Computed values

According to HSE06 on r²SCAN geometries, a metal with a share of the trapped electrons at an O vacancy holding one H (charge -1; with two electrons trapped on metals) in amorphous InGaZnO4 (remark: such values missed their lab check; a learned potential made the glass; some sites may ionize in a larger cell; some sites include a lasting rearrangement of the glass; most sites are probably less stable than at charge +1) has a size of the quadrupole coupling C_Q of ⁶⁷Zn (mean over 27 sites where that is Zn) of 22.3 MHz, a size of the quadrupole coupling C_Q of ⁶⁷Zn (lowest of 27 sites where that is Zn) of 9.6 MHz, a size of the quadrupole coupling C_Q of ⁶⁷Zn (highest of 27 sites where that is Zn) of 49.0 MHz, a scatter (1σ) of the size of the quadrupole coupling C_Q of ⁶⁷Zn (over 27 sites where that is Zn) of 10.1 MHz, a size of the quadrupole coupling C_Q of ⁶⁷Zn (mean over the 5 sites where it's bonded to 2 O and 1 H) of 28.7 MHz and a size of the quadrupole coupling C_Q of ⁶⁷Zn (mean over the 15 sites where it's bonded to 3 O) of 19.8 MHz.

According to HSE06 on r²SCAN geometries, the nearest metal to an H on metal at an O vacancy holding two H (charge 0) in amorphous indium zinc oxide with an atomic In:Zn ratio of 1:2 (remark: such values missed their lab check; a learned potential made the glass; some sites include a lasting rearrangement of the glass) has a size of the quadrupole coupling C_Q of ⁶⁷Zn (mean over 13 sites where that is Zn) of 18.5 MHz, a size of the quadrupole coupling C_Q of ⁶⁷Zn (lowest of 13 sites where that is Zn) of 8.3 MHz, a size of the quadrupole coupling C_Q of ⁶⁷Zn (highest of 13 sites where that is Zn) of 29.5 MHz, a scatter (1σ) of the size of the quadrupole coupling C_Q of ⁶⁷Zn (over 13 sites where that is Zn) of 5.6 MHz, a size of the quadrupole coupling C_Q of ⁶⁷Zn (mean over the 9 sites where it's bonded to 3 O and 1 H) of 19.1 MHz and a size of the quadrupole coupling C_Q of ⁶⁷Zn (mean over the 3 sites where it's bonded to 4 O and 1 H) of 17.3 MHz.

According to LAK on r²SCAN geometries, the nearest metal to an H on metal at an O vacancy holding two H (charge +2) in amorphous indium zinc oxide with an atomic In:Zn ratio of 1:5 (remark: such values missed their lab check; a learned potential made the glass; some sites include a lasting rearrangement of the glass) has a size of the quadrupole coupling C_Q of ⁶⁷Zn (mean over 5 sites where that is Zn) of 13.7 MHz, a size of the quadrupole coupling C_Q of ⁶⁷Zn (lowest of 5 sites where that is Zn) of 6.6 MHz, a size of the quadrupole coupling C_Q of ⁶⁷Zn (highest of 5 sites where that is Zn) of 22.8 MHz and a scatter (1σ) of the size of the quadrupole coupling C_Q of ⁶⁷Zn (over 5 sites where that is Zn) of 6.0 MHz.

At the LAK on r²SCAN geometries level, the metal atom (of those within 4 Å) whose 1s level changes most at an O vacancy (charge +2) in amorphous phase of In-Ga-Zn-O with 1:3:6 cation stoichiometry (remark: such values missed their lab check; a learned potential made the glass; some sites aren't minima in HSE06; some sites include a lasting rearrangement of the glass) shows a size of the quadrupole coupling C_Q of ⁶⁷Zn (mean over 24 sites where that is Zn) of 45.1 MHz, a size of the quadrupole coupling C_Q of ⁶⁷Zn (lowest of 24 sites where that is Zn) of 12.8 MHz, a size of the quadrupole coupling C_Q of ⁶⁷Zn (highest of 24 sites where that is Zn) of 59.6 MHz, a scatter (1σ) of the size of the quadrupole coupling C_Q of ⁶⁷Zn (over 24 sites where that is Zn) of 14.7 MHz, a size of the quadrupole coupling C_Q of ⁶⁷Zn (mean over the 17 sites where it's bonded to 3 O) of 53.3 MHz and a size of the quadrupole coupling C_Q of ⁶⁷Zn (mean over the 7 sites where it's bonded to 4 O) of 25.0 MHz.

At the LAK on r²SCAN geometries level, the nearest metal to an H on metal at interstitial H (charge -1) in amorphous In-Ga-Zn oxide (In:Ga:Zn = 1:3:2) (remark: such values missed their lab check; a learned potential made the glass; some sites aren't minima in HSE06; some sites include a lasting rearrangement of the glass; most sites probably have a lower form) shows a size of the quadrupole coupling C_Q of ⁶⁷Zn (mean over 14 sites where that is Zn) of 22.7 MHz, a size of the quadrupole coupling C_Q of ⁶⁷Zn (lowest of 14 sites where that is Zn) of 6.3 MHz, a size of the quadrupole coupling C_Q of ⁶⁷Zn (highest of 14 sites where that is Zn) of 36.7 MHz, a scatter (1σ) of the size of the quadrupole coupling C_Q of ⁶⁷Zn (over 14 sites where that is Zn) of 8.9 MHz, a size of the quadrupole coupling C_Q of ⁶⁷Zn (mean over the 11 sites where it's bonded to 3 O and 1 H) of 23.1 MHz and a size of the quadrupole coupling C_Q of ⁶⁷Zn (mean over the 3 sites where it's bonded to 4 O and 1 H) of 21.1 MHz.